First-principles data

ScMgAgGa (F-43m) was studied in r²SCAN, where its average Bader volume of Sc equals 12.0 Å³, its average Bader volume of Mg equals 6.2 Å³, its average Bader volume of Ag equals 27.7 Å³ and its average Bader volume of Ga equals 28.0 Å³.

CuV₂O₆ (C2/c) was studied in r²SCAN+U, where its average Bader volume of Cu equals 9.3 Å³, its average Bader volume of V equals 7.4 Å³ and its average Bader volume of O equals 15.5 Å³.

Within r²SCAN+rVV10, C16H8Br4I3S12 (P-1) is found to have an average Bader volume of C of 9.7 Å³, an average Bader volume of H of 6.0 Å³, an average Bader volume of S of 24.1 Å³, an average Bader volume of I of 45.9 Å³ and an average Bader volume of Br of 31.7 Å³.

LiTlZnSe₂ (C2/m) was studied in r²SCAN, where its average Bader volume of Li equals 3.6 Å³, its average Bader volume of Tl equals 32.0 Å³, its average Bader volume of Zn equals 14.7 Å³ and its average Bader volume of Se equals 35.2 Å³.

Ca₂IrPtGe₄ (Amm2) was studied in r²SCAN, where its average Bader volume of Ca equals 13.5 Å³, its average Bader volume of Ir equals 23.4 Å³, its average Bader volume of Pt equals 23.8 Å³ and its average Bader volume of Ge equals 20.0 Å³.

FeBr₃ (R-3) was studied in r²SCAN+U+rVV10, where its average Bader volume of Fe equals 10.3 Å³ and its average Bader volume of Br equals 33.2 Å³.

Y₆Mg₂₃ (Fm-3m) was studied in r²SCAN, where its average Bader volume of Y equals 24.7 Å³ and its average Bader volume of Mg equals 21.8 Å³.

Within r²SCAN, TiVC2 (R-3m) is found to have an average Bader volume of Ti of 7.6 Å³, an average Bader volume of V of 7.5 Å³ and an average Bader volume of C of 11.3 Å³.

PrCoGe (P4/nmm) was studied in r²SCAN, where its average Bader volume of Pr equals 23.0 Å³, its average Bader volume of Co equals 14.1 Å³ and its average Bader volume of Ge equals 24.5 Å³.

MgZrInAl (Pmmm) was studied in r²SCAN, where its average Bader volume of Mg equals 6.3 Å³, its average Bader volume of Zr equals 19.6 Å³, its average Bader volume of In equals 29.4 Å³ and its average Bader volume of Al equals 24.0 Å³.

ordered YMg₀.₈Zn₀.₂ (P4/mmm) was studied in r²SCAN, where its average Bader volume of Y equals 22.5 Å³, its average Bader volume of Mg equals 30.5 Å³ and its average Bader volume of Zn equals 32.0 Å³.

Within r²SCAN+U, MnVSbO6 (Pbcn) is found to have an average Bader volume of Mn of 9.5 Å³, an average Bader volume of V of 6.6 Å³, an average Bader volume of Sb of 8.9 Å³ and an average Bader volume of O of 12.4 Å³.

Within r²SCAN+rVV10, Pt₂IrTe₆ (C2/m) is found to have an average Bader volume of Pt of 20.5 Å³, an average Bader volume of Ir of 20.1 Å³ and an average Bader volume of Te of 30.0 Å³.

Within r²SCAN, Mo5N6 (P63/mcm) is found to have an average Bader volume of Mo of 10.8 Å³ and an average Bader volume of N of 10.1 Å³.

Within r²SCAN+rVV10, BaCaCdCl₆ (P-31c) is found to have an average Bader volume of Ba of 28.2 Å³, an average Bader volume of Ca of 13.0 Å³, an average Bader volume of Cd of 15.8 Å³ and an average Bader volume of Cl of 34.8 Å³.

BaNi₃As₃ (Pm-3n) was studied in r²SCAN, where its average Bader volume of Ba equals 26.1 Å³, its average Bader volume of Ni equals 14.8 Å³ and its average Bader volume of As equals 22.3 Å³.